Computed values

* Al3P2Sb (space group Cm): r²SCAN V/N 23.2 Å³ per atom
* AgGeSeS2 (space group C2/m): v2-sregTM calculated energy band gap 0.00 eV
* ordered Ba0.5Sr1.5Ag2Se3 (space group Cm): r2SCAN+D3(BJ)-ATM (remark: doubtful: it includes the strain energy of another functional's geometry) formation energy -1.40 eV atom⁻¹
* Li2Cu2TiS4 (space group I-42m): PET-MAD-S 1.6 (machine-learned potential) C44 13.59 GPa, Poisson's ratio (Hill) 0.296, longitudinal sound velocity v_l (polycrystalline) 4.770 km/s, transverse wave speed c_T in a polycrystalline solid 2.566 km/s, Debye temperature from elastic constants 320.2 K
* AuIrTe2 (space group R-3m): PET-OMat-S (machine-learned potential) (remark: without LO-TO splitting) highest-frequency Γ mode without LO–TO splitting 216 cm⁻¹
* InBr2I (space group P63/mmc): TPSS (remark: doubtful: it includes the strain energy of another functional's geometry) formation energy -0.44 eV atom⁻¹
* Cu3Mg3S4Te2 (space group P3m1): r²SCAN minimum optical phonon frequency ω_min at the Γ point (imaginary modes negative) 18.02 cm⁻¹
* AgRbSe (space group P4/nmm): PBEsol electron band mass 0.11 m₀
* Bi3AuCu2Sr6 (space group Immm): PBEsol G_H 21.26 GPa, Young's modulus (Voigt–Reuss–Hill average) 53.55 GPa, Poisson's ratio (Hill) 0.259, longitudinal sound velocity v_l (polycrystalline) 3.100 km/s, transverse wave speed c_T in a polycrystalline solid 1.768 km/s, Debye temperature from elastic constants 188.2 K
* CClN (space group Pmmn): rVV10 calculated min. direct gap 5.526 eV
* ordered Ga0.5Al0.5S (space group P-6m2): DD-RSH-CAM calculated energy band gap 2.75 eV
* ordered In0.75Ga0.25As0.75Sb0.25 (space group Pm): r²SCAN shortest Sb–X distance (X in the first shell) 2.641 Å, longest Sb bond length in the first coordination shell 2.774 Å
* Ca2BaPAs (space group P4mm): r²SCAN formation energy -1.23 eV atom⁻¹
* ordered Sn2.5Ge0.5C2 (space group I-4): HSE06 calculated energy band gap 1.04 eV
* In3TePS (space group P3m1): SevenNet-l3i5 (machine-learned potential) V/N 24.4 Å³ per atom
* VIr7 (space group Fm-3m): BEEF-vdW N(E) within ~0.2 eV of E_F 0.828 states/eV per atom, G_H 210.1 GPa, Young's modulus (Voigt–Reuss–Hill average) 516.6 GPa, C11 538.9 GPa, C12 207.6 GPa, C44 246.4 GPa
* Heusler SnCuRh2 (space group Fm-3m): HSEsol+SOC N(E) within ~0.2 eV of E_F 0.287 states/eV per atom, average v_F 7.045 10⁵ m/s
* ReFeNb10 (space group I4/mmm): r²SCAN N(E) within ~0.4 eV of E_F 0.947 states/eV per atom, spin polarisation in the vicinity of the Fermi level -0.17 %, largest single-site spin moment (m_max) 2.179 Bohr magnetons
* GaAl5P3Bi3 (space group Pmm2): r²SCAN (remark: without LO-TO splitting) highest-frequency Γ mode without LO–TO splitting 412 cm⁻¹
* VTa2HfC3 (space group R3m): SevenNet-0 (machine-learned potential) minimum optical phonon frequency ω_min at the Γ point (imaginary modes negative) 73.34 cm⁻¹
* CrB-type YGe (space group Cmcm): LDA minimum optical phonon frequency ω_min at the Γ point (imaginary modes negative) 109.6 cm⁻¹
* LiGaC (space group F-43m): WC formation energy 0.15 eV atom⁻¹
* ZrCu2Ga (space group P63/mmc), on the lattice of ZrCu2Sn: PBEsol N(E) within ~0.2 eV of E_F 0.499 states/eV per atom
* NbZrGe2Sb2 (space group P4mm): rSCAN formation energy -0.52 eV atom⁻¹
* MgTaCu2 (space group P4/mmm), on the lattice of MgTaRu2: WC N(E) within ~0.2 eV of E_F 0.554 states/eV per atom, average v_F 4.536 10⁵ m/s
* IrCoTa10 (space group C2/m): rev-vdW-DF2 calculated energy band gap 0.00 eV
* ordered Sn0.25Ge0.5Si0.25Te2 (space group P-4): r2SCAN+D3(BJ)-ATM V/N 35.4 Å³ per atom
* In2AsN (space group P4/mmm), at 8 GPa: WC N(E) within ~0.2 eV of E_F 0.402 states/eV per atom, average v_F 5.650 10⁵ m/s
* Nb2ZrN3 (space group P4/nmm): PBEsol N(E) within ~0.4 eV of E_F 0.414 states/eV per atom
* Ac2SeSBr2 (space group P-4m2), biaxially strained by +1.5% in the (001) plane: HSE12 calculated energy band gap 4.17 eV
* Zn3NiAg4 (space group P4/mmm): r2SCAN+rVV10 N(E) within ~0.2 eV of E_F 0.383 states/eV per atom
* InBa2O3F (space group P4/nmm), biaxially strained by -2% in the (001) plane: PBEsol (remark: without LO-TO splitting) highest-frequency Γ mode without LO–TO splitting 632 cm⁻¹